Computed values

Task: estimate the r²SCAN result for the (100) face of chromium(III) phosphide (CrP) [Pnma] (top layer P, then Cr).
Answer: electron work function 5.5 eV

Q: What does r2SCAN+rVV10 with HSE06 band edges give for a Cd-on-Al antisite defect (Cd_{Al}) in defect chalcopyrite Al2CdTe4 (site 2c at 0 0.5 0.25, in the growth that favours it most) (remark: further charges may be stable)?
A: The defect formation enthalpy with the Fermi energy at midgap is 0.06 eV.